Simulation summary

Crystal  Space group  Case  Theory  Remark  Result
ligand redistribution SiCl4(g) + SiH2I2(g) → SiCl3I(g) + SiH2ClI(g)  -  -  ωB97X-D3(BJ)  -  reaction entropy at 298 K and 1 bar 18.8 J/(mol K); zero-point contribution to the reaction enthalpy 0.1 kJ/mol
amorphous In-Ga-O with In:Ga = 3:1  -  Ga atom (bonded to 4 O; 3.69 Å from the defect) at interstitial H (charge -1; as a hydroxyl; nearest metals In at 2.7 Å, In at 2.7 Å, In at 2.7 Å, Ga at 2.8 Å and In at 3.2 Å)  LAK on r2SCAN geometries  such values missed their lab check; a learned potential made the glass; metals trap two of the electrons, and in HSE06 such forms are almost never as stable as charge +1; includes a lasting rearrangement of the glass  quadrupole coupling C_Q of ⁷¹Ga 11.6 MHz
amorphous indium gallium zinc oxide with an atomic ratio of In:Ga:Zn = 3:2:1  -  O atom (bonded to 1 In, 2 Ga and 1 Zn; 2.89 Å from the defect) at an O vacancy holding one H (charge -1; as H on metal; the missing O was bonded to 2 In and 2 Ga; nearest metals In at 2.0 Å, In at 2.3 Å, Ga at 2.3 Å, Ga at 2.3 Å and In at 2.9 Å)  HSE06 on r2SCAN geometries  such values missed their lab check; a learned potential made the glass; it may ionize in a larger cell; metals trap two of the electrons, and in HSE06 such forms are almost never as stable as charge +1  quadrupole coupling C_Q of ¹⁷O 3.14 MHz
H atom transfer from adsorbed CH3OH to the Si-terminated Mo3Si(110) surface, leaving CH3O*  -  -  harmonic transition-state theory on RPBE//rev-vdW-DF2  -  log10 of the forward rate constant in s⁻¹ (200 °C) 6.1; log10 of the forward rate constant in s⁻¹ (300 °C) 7.3; log10 of the forward rate constant in s⁻¹ (400 °C) 8.2; log10 of the backward rate constant in s⁻¹ (300 °C, per site at unit coverages) 3.6; log10 of the reaction probability per collision from the gas (300 °C) -8.4
third transition state in the aqueous cleavage of the Si-N bond of SiF3-N(SiH3)2 (a cluster model of silicon nitride) by HF with H3PO4  -  3 further explicit waters, etchant at 1 mol/L, its parts already together, associative path; at this point: Si-O forms  ωB97M-V/SMD//B3LYP-D4  -  Si-N Wiberg bond order (bond to the leaving group) 0.48; intrinsic atomic orbital charge on the central Si 2.03 e; intrinsic atomic orbital charge on the leaving N -1.11 e; Si-O Wiberg bond order (forming bond) 0.05
Hf2Al3  Fdd2  r2SCAN-optimized geometry with lattice parameters c < a < b  DFT-HSE06  -  product ρλ of resistivity and mean free path (constant mean free path, along a) 20.8 ×10⁻¹⁶ Ω m²; product ρλ of resistivity and mean free path (constant mean free path, along b) 26.1 ×10⁻¹⁶ Ω m²; product ρλ of resistivity and mean free path (constant mean free path, along c) 13.9 ×10⁻¹⁶ Ω m²; product ρλ of resistivity and mean free path (constant mean free path, from the conductivity's mean over directions) 18.9 ×10⁻¹⁶ Ω m²
Cu2O(100) with 5.6 bridging OH/nm² (model of native copper oxide)  -  H2 adsorbed on a full inhibitor layer of ethanol (bound by EtOH + OH* → C2H5O* + H2O; 5.6 per nm²), 1.43 nm² supercell  transition-state theory on optB88-vdW//r2SCAN+rVV10  r2SCAN+rVV10 missed its lab check on layers' densities and losses  log10 of the rate constant of molecular desorption in s⁻¹ (150 °C) 11.9; log10 of the rate constant of molecular desorption in s⁻¹ (250 °C) 11.9; log10 of the rate constant of molecular desorption in s⁻¹ (350 °C) 11.8; log10 of the rate constant of molecular desorption in s⁻¹ (450 °C) 11.7
PFO adsorbed on Rh(211)  -  -  RPBE//rev-vdW-DF2  the same calculation in rev-vdW-DF2 missed its lab check  formation energy (against H2O(g), PH3(g), HF(g) and H2(g)) -1.74 eV
H-covered Si(001)-2×1, with one Ge atom just under the site  -  reaction SiH4(g) + H* → SiH3* + H2(g) (exchange with a surface group; the molecule's Si atom gives one of its own H atoms to the leaving group, and takes the surface's) at a surface Si atom, 2.36 nm² cell  HSE06-D3(BJ)//r2SCAN+rVV10  not checked against measurements; a lower path may exist  activation barrier (from the adsorbed state) 2.46 eV; transition-state energy (relative to the separated reactants) 2.16 eV; reverse barrier (from the adsorbed products) 2.48 eV; overall barrier (largest rise from any state to a later one, desorption included) 2.46 eV
silicon  -  interstitial Co atom, charge +1, spin 1, about Td symmetry, nucleus: Si with 4 Si at 2.35 to 2.36 Å, 4.78 Å from the atom with the most spin, mean of 4 alike  DFT-HSE06  the isotropic part lacks core polarization  isotropic ²⁹Si hyperfine coupling a 2.61 MHz; axial ²⁹Si hyperfine coupling b (A∥ = a + 2b) 0.04 MHz
unsupported 14-cation-layer slab model of the (01-12) surface of α-Al2O3 (corundum, R-3c)  -  Miller indices referred to a 4.8 × 4.8 × 13.0 Å cell, clean surface  r2SCAN+rVV10  not checked against measurements  mean cation Bader charge in cation layer 7 (counted from the surface, mean of both faces) 2.52 e
Hf on In's site with added H near the interface of amorphous HfO2 on amorphous In2O3  -  3.0 Å into the amorphous In2O3 from interface 1  DFT-r2SCAN  one site in one model; the glass itself may hold the carrier; includes a wider rearrangement of the stack; the same calculation in HSE06 missed its lab check  transition level above valence band of amorphous In2O3 (+4/+2) 0.20 eV
amorphous HfO2 with 6.7 OH per nm²  -  bis(ethylcyclopentadienyl)ruthenium adsorbed on a full inhibitor layer of bis(dimethylamino)dimethylsilane (bound by SiMe2(NMe2)2 + H* → SiC4H12N* + C2H7N; 1.7 per nm²), 1.19 nm² cell  r2SCAN+rVV10  not checked against measurements; one patch of a glass that a learned potential made  molecular adsorption energy (negative if bound) -0.80 eV
Mo(C2H5)F2(ads) → Mo(C2H5)F(ads) + F(ads) on the Mo(110) surface  -  -  rev-vdW-DF2  this method puts whole depositions too far uphill  reaction energy (each species adsorbed separately) -0.41 eV
In0.5Ga0.5P(001)-2×2:H  -  reaction PH3(g) + H* → PH2* + H2(g) (exchange with a surface group; the molecule's H atom bonds to the surface group's H atom, and the rest of the molecule stays on the surface) at a surface P atom, 1 H atom per dimer, A_cell = 1.28 nm²  transition-state theory on RPBE//r2SCAN+rVV10  not checked against measurements; one random arrangement of the alloy  log10 of the rate of crossing the barrier in s⁻¹ (from the gas at 1 Torr, per free site, 400 °C) -10.1; log10 of the rate of crossing the barrier in s⁻¹ (from the gas at 1 Torr, per free site, 550 °C) -7.8; log10 of the rate of crossing the barrier in s⁻¹ (from the gas at 1 Torr, per free site, 700 °C) -6.1
a-InGaZnO4 at a low density of 5.53 g/cm³  -  Ga atom (bonded to 4 O; 3.51 Å from the defect) at an O vacancy holding one H (charge -1; as H on metal; the missing O was bonded to 1 Ga and 2 Zn; nearest metals Ga at 1.8 Å, Zn at 2.1 Å, Zn at 2.6 Å, In at 2.9 Å and Ga at 3.1 Å)  LAK on r2SCAN geometries  such values missed their lab check; a learned potential made the glass; the structure isn't a minimum in HSE06; it may ionize in a larger cell; metals trap two of the electrons, and in HSE06 such forms are almost never as stable as charge +1; includes a lasting rearrangement of the glass  quadrupole coupling C_Q of ⁷¹Ga -20.4 MHz